DFT results

With vdW-DF2, we obtain for Ge6SiC3 (space group R3m) a DOS within ~0.2 eV of E_F of 0.358 states/eV per atom. With GGA-PBEsol, we obtain for lithium copper sulfide (LiCuS) (space group #216) an electron effective mass m* of 0.20 m_0. With MACE-MPA-0 (machine-learned potential), we obtain for Ti12In2TlSn (space group P-6m2) an elastic modulus C44 of 31.41 GPa. With r²SCAN, we obtain for Co5Ag2Cu (space group P3m1) a DOS within ~0.2 eV of E_F of 0.572 states/eV per atom, a spin polarisation of the electronic states near the Fermi level of -53.91 % and a largest atomic spin magnetic moment of 1.969 μB. Calculations on silver beryllium antimonide (AgBeSb) (space group #186) with HSE03 yield a theoretical band gap of 0.00 eV. With GGA-PBE, we obtain for VWSe2Te2 (space group #187) a DOS within ~0.2 eV of E_F of 0.355 states/eV per atom, a spin polarisation of the electronic states near the Fermi level of -13.74 % and a largest atomic spin magnetic moment of 0.677 μB. With GGA-PBEsol, we obtain for gallium aluminum arsenide (Ga2AlAs3) (space group #156) a cell volume per atom of 23.3 Å^3/atom. With GLLB-SC, we obtain for Ge2N2O (space group Imm2) (-1.5% uniaxial strain along [010]) an electron effective mass m* of 0.35 m_0.